Computed values

Formula & Method & Remark & Result \\
\hline
amorphous Ge47In19Se34 & r²SCAN with HSE06's shift & a learned potential made the glass & RI at 1550 nm 4.093 \\
amorphous Al44B31Ca17Si8 oxide & r²SCAN with HSE06's shift & a learned potential made the glass & calculated Tauc band gap 6.52 eV; RI at 633 nm 1.594 \\
amorphous As–Se (41 at.% As and 59 at.% Se) & r2SCAN & a learned potential made the glass & zero-frequency dielectric constant 11.9 \\
amorphous SiCNH (atomic ratio Si:C:N:H = 20:26:14:40, 2.172 g/cm3) & r2SCAN & a learned potential made the glass & zero-frequency dielectric constant 6.07 \\
amorphous aluminum hafnium zirconium lanthanum oxynitride (Al$_{0.34}$Hf$_{0.31}$Zr$_{0.22}$La$_{0.13}$O$_{1.442}$N$_{0.215}$) & r²SCAN+rVV10 & a learned potential made the glass & gravimetric density 6.331 g/cm^3; E 134 GPa; average number of nearest neighbors per cation 5.70; avg. bond length 2.112 Å; ΔE$_{form}$ -3.28 eV/atom \\
amorphous Co–Ni–Y (57 at.% Co, 27 at.% Ni and 16 at.% Y) & r2SCAN & a learned potential made the glass & gravimetric density 7.754 g/cm^3; avg. bond length 2.661 Å; ΔE$_{form}$ -0.0134 eV/atom \\
amorphous Zr-Hf-O (cation ratio Zr:Hf = 79:21) & r²SCAN+rVV10 & a learned potential made the glass & gravimetric density 6.322 g/cm^3; E 140 GPa; average number of nearest neighbors per cation 6.56; avg. bond length 2.124 Å; ΔE$_{form}$ -3.67 eV/atom \\
amorphous TaBaO$_{x}$ (Ta:Ba = 87:13) & r²SCAN+rVV10 & a learned potential made the glass & gravimetric density 7.471 g/cm^3; E 90.8 GPa; average number of nearest neighbors per cation 6.09; avg. bond length 2.117 Å; ΔE$_{form}$ -3.09 eV/atom \\